Formula & Symmetry & Case & Theory & Remark & Result \\
\hline
splitting of surface-bound AlH2(acac) into AlH2* and acac* at Rh(111) & - & acac: acetylacetonate & rev-vdW-DF2 & this method puts whole depositions too far uphill; a bond is so stretched that an adsorbate may be little more than its pieces & ΔE of reaction with adsorbates at infinite separation 0.58 eV \\
fluorine-covered α-cristobalite SiO2(101) at 4.9 F atoms/nm² & - & etch step (*O)SiF3 + FNO(g) → *ONO + SiF4(g) (FNO breaking the last Si-O back bond; once the site has reacted with 2 HF), 1.63 nm² surface cell & transition-state theory on HSE06-D3(BJ)//r2SCAN+rVV10 & r2SCAN+rVV10 missed its lab check on barriers; a lower path may exist & log₁₀[r(1 Torr, 25 °C)/s⁻¹] for reaction from the gas phase (r per free site) -7.4; log₁₀[r(1 Torr, 250 °C)/s⁻¹] for reaction from the gas phase (r per free site) -4.1; log₁₀[r(1 Torr, 600 °C)/s⁻¹] for reaction from the gas phase (r per free site) -2.2; log10 of the elementary-step rate constant in s⁻¹ from the adsorbed state at T = 25 °C -2.5; log10 of the elementary-step rate constant in s⁻¹ from the adsorbed state at T = 250 °C 3.2; log10 of the elementary-step rate constant in s⁻¹ from the adsorbed state at T = 600 °C 6.3 \\
InGaZnO4 in the amorphous phase & - & In atom (bonded to 6 O; 2.60 Å from the defect) at interstitial H (charge +1; as a hydroxyl; nearest metals Zn at 2.3 Å, Zn at 2.3 Å, Zn at 2.5 Å, In at 2.6 Å and Ga at 2.9 Å) & HSE06 on r2SCAN geometries & such values missed their lab check, which had only other elements; a learned potential made the glass & ¹¹⁵In quadrupolar coupling constant C_Q 246 MHz \\
non-crystalline Si3N4 with 4.3 surface NH2 and 4.3 surface NH per square nanometer & - & tricarbonyl(trimethylenemethane)ruthenium adsorbed on a full inhibitor layer of butanal (bound by butanal → C4H8O*; 0.9 per nm²), 1.16 nm² supercell & transition-state theory on ωB97M-V//r2SCAN+rVV10 & not checked against measurements; one patch of a glass that a learned potential made; the slab has a lower form; with estimated vibrations & Arrhenius E_des for intact molecular desorption at 250 °C 0.72 eV; log10 of the rate coefficient for molecular desorption in s⁻¹ at 150 °C 8.9; log10 of the rate coefficient for molecular desorption in s⁻¹ at 250 °C 10.6; log10 of the rate coefficient for molecular desorption in s⁻¹ at 350 °C 11.7 \\
amorphous Al2O3 surface bearing 7.2 OH groups per nm² & - & reaction O-H* + Hf(NMe2)4 → O-Hf(NMe2)3* + HNMe2 (Hf(NMe2)4 = tetrakis(dimethylamido)hafnium) at a full inhibitor layer of butylphosphonic acid (bound by BuPO3H2 + OH* → PC4H10O3* + H2O; 5.4 per nm²), less one molecule per cell,, 1.11 nm² slab cell, gas phase at 10 Pa & transition-state theory on rev-vdW-DF2//r2SCAN+rVV10 & not checked against measurements; from a constrained structure, not a true saddle; one patch of a glass that a learned potential made; the final products' energy is unknown; the reference layer relaxed to a lower form; the slab has a lower form; with estimated vibrations & log10(r_net / s⁻¹) per site at 150 °C, competing reactions neglected -70.9; log10(r_net / s⁻¹) per site at 250 °C, competing reactions neglected -58.4; log10(r_net / s⁻¹) per site at 350 °C, competing reactions neglected -49.9 \\
bixbyite indium oxide & - & oxygen interstitial (O_i), spin magnetic moments of 1 and 0 μB in charge states +1 and 0, respectively & DD-r2SCAN & such values missed their lab check & relaxation energy in charge state +1, from the equilibrium geometry of charge state 0 1.25 eV; Huang–Rhys S of the final charge state +1 after a vertical transition at the geometry of charge state 0 33; energy of the effective phonon mode at charge +1, 1D configuration coordinate for the +1/0 transition 34 meV; relaxation energy in charge state 0, from the equilibrium geometry of charge state +1 1.58 eV; Huang–Rhys S of the final charge state 0 after a vertical transition at the geometry of charge state +1 39; energy of the effective phonon mode at charge 0, 1D configuration coordinate for the +1/0 transition 39 meV \\
the MnP-type NiSi(010) / 7 atomic planes of N-terminated rock-salt TiN(111) / bcc W(110) junction & - & listed from the bottom up, matched at 4:15:16 surface cells, strained by up to 4.1%, close-packed rows parallel & r2SCAN & this method missed its lab check; an idealized interface; a lower structure may exist & work of adhesion (between the lower NiSi and the TiN) 2.60 J/m²; adhesion strength as work of adhesion, TiN to overlying W 4.81 J m-2 \\
O atom loss from gaseous SbOF to form SbF & - & - & CCSD(T)//ωB97X-D3(BJ) & not checked against measurements & D_0 4.78 eV \\
isolated Zn⁰–Nb⁰ atom pair & - & lowest state identified, negative values mean the niobium end is negative & scalar-relativistic r2SCAN & - & electric dipole moment at an internuclear distance of 2.2 Å 0.49 D; electric dipole moment at an internuclear distance of 2.4 Å -0.20 D; electric dipole moment at an internuclear distance of 2.6 Å 0.97 D \\
reaction H2O* + Cl* → HCl* + OH* on the Co/Si-terminated CoSi(100) surface & - & - & rev-vdW-DF2 & this method missed its lab check; only an estimate, as no saddle converged; the top lies below the separated reactants or products & activation barrier with respect to the separately adsorbed reactants 0.51 eV \\
amorphous InZnO_x (In/Zn = 1/1) & - & Zn atom (bonded to 4 O at 1.97 to 2.02 Å), quenched, defect-free, sample ID 2 & LAK on r2SCAN geometries & such values missed their lab check; a learned potential made the glass; the sign means little, as η is near 1 & ⁶⁷Zn quadrupole coupling constant (C_Q) 20.4 MHz \\
2×1-reconstructed (100) face of germanium with one hydrogen atom chemisorbed on every dimer atom & - & band of the symmetric Mo-O stretch of O bonded to Mo (one mode per cell) at the reacting site after the step Ge-H* + MoO2Cl2 → Ge-MoO2Cl* + HCl, cell area 1.3 nm² & r2SCAN+rVV10 & the product may have lower forms & harmonic vibrational frequency 1010 cm⁻¹; harmonic wavenumber after deuteration (H → D) 1010 cm⁻¹ \\
isolated B⁰–Cr⁰ atom pair & - & ΔE = E_pair − ΣE_atom, lowest electronic state identified & scalar-relativistic MP2 & not checked against measurements & E_int at R = 0.1 Å 8765.3 eV; E_int at R = 0.125 Å 6148.0 eV; E_int at R = 0.15 Å 4525.0 eV; E_int at R = 0.2 Å 2649.7 eV; E_int at R = 0.25 Å 1650.3 eV; E_int at R = 0.3 Å 1081.0 eV \\
gaseous NiCp(allyl) & - & name: (allyl)(cyclopentadienyl)nickel & ωB97X-D3(BJ) & - & charge on the Ni atom from Hirshfeld population analysis (HPA) 0.10 e; Hirshfeld charge on the Cp ligand -0.08 e; net Hirshfeld charge on the allyl ligand -0.02 e \\
W3/W(110) & - & minimum-energy configuration found, non-reacted with the surface & PBEsol & the same calculation in r2SCAN+rVV10 missed its lab check & energy per atom to break the cluster up completely into isolated adatoms on the surface 0.30 eV; ΔE for detaching one adatom to infinite separation on the surface 0.54 eV; per-atom energy with the bulk metal as zero 1.22 eV; average energy per atom needed to remove all atoms of the cluster from the surface to vacuum as free atoms 7.92 eV \\
one added water molecule (whole or as two hydroxyls) in amorphous Ga-Zn oxide (Ga:Zn = 2:1) & - & at a site beside a void where it rests at charge 0 as two hydroxyls, with O bonded to Ga at 1.87 Å, Zn at 2.06 Å, and O bonded to Ga at 1.88 Å, Zn at 2.05 Å, Fermi level at the conduction band minimum, against water vapour & r2SCAN & a learned potential made the glass; not checked against measurements, and a related check on crystals missed; without dispersion; one site in one model & energy required to form the defect in charge state 0 -1.04 eV \\
adsorbate-free Si(100) with p(2×2) dimer buckling & - & PH3 adsorbed, 1.18 nm² supercell & r2SCAN+rVV10 & - & shortest distance from the molecule's P to the surface's Si 2.29 Å \\
bare Ir(111) slab & - & C atom (in CH3; bonded to 3 H, and to Ir of the surface; one of 2 alike) of reacted InMe3 (split into CH3In (on Ir) and 2 × CH3 (on Ir)), surface coverage 0.98 nm⁻² & RPBE ΔSCF on r2SCAN+rVV10 geometries & not checked against measurements; other products may be lower & C 1s CLS (ref.: C bonded to 3 H and In in InMe3 gas, WF of adsorbate-free surface added) -1.13 eV \\
H3O⁺-promoted hydrolysis of the Si–N bond of the Si3N4 model cluster Si(NHSiH3)(NH2)2-NHSiH3 in water & - & microsolvated by 3 extra waters, 1 mol/L etchant, associative route, not the most favorable path found & ωB97M-V/C-PCM//B3LYP-D4 & this method missed its lab check; ωB97M-V's Si-N barriers are far below those from measured etch rates & Gibbs free energy barrier at 25 °C (largest rise from the reactants or any preceding minimum) 69.8 kJ/mol \\
V_O defect in amorphous In-Ga-Zn oxide, In/Ga/Zn = 2/1/2 & - & 161-atom supercell, sample 3 & DD-PBE0 & a learned potential made the glass; not checked against measurements & Ec − E(+2/0), lowest-energy site for each charge state 0.14 eV \\
copper & #225 & F adatom on the (111) surface, unreconstructed (557) slab with close-packed, square-faceted steps and 12.4 Å terraces, 1 F per 7.6 Å of step length, occupying a 3-fold hcp hollow just below the step with 2 terrace and 1 step-foot Cu neighbors & PBEsol & - & vertical position with respect to the bulk-terminated step edge (positive upward) -0.58 Å; Δx from the unrelaxed step edge (+x towards the lower terrace) 3.10 Å; shortest fluorine-copper distance 2.05 Å \\
sinoite (disilicon dinitride oxide) & - & oxygen–hydrogen defect pair (O_N–H_i), charge +1, spin 1/2, about C1 symmetry, nucleus: N with 3 Si at 1.72 to 1.73 Å, 2.52 Å from the atom with the most spin & HSE06 & this charge is never the stable one & l = 1 component of the spin population in the atom's PAW sphere 0.023 electrons \\
pentatungsten trisilicide & #140 & chlorine displaced off-center from the silicon lattice site, silicon site, Wyckoff 4a & r2SCAN & - & Ω_rel (supercell size: 192 sites) 8.6 Å3; separation between the defect atom and its nearest W neighbour 2.28 Å; off-center displacement of the Cl defect atom 0.82 Å; Bader net charge of the chlorine atom forming the defect -0.88 e \\
amorphous InGaO_x (In/Ga = 2/1) & - & O atom (bonded to 3 In and 1 Ga; 2.69 Å from the defect) at an O vacancy (charge 0; the missing O was bonded to 4 In; nearest metals In at 1.9 Å, In at 2.1 Å, In at 2.2 Å, In at 2.6 Å and In at 3.6 Å) & LAK on r2SCAN geometries & such values missed their lab check; a learned potential made the glass; it may ionize in a larger cell & ¹⁷O QCC (C_Q) 2.68 MHz \\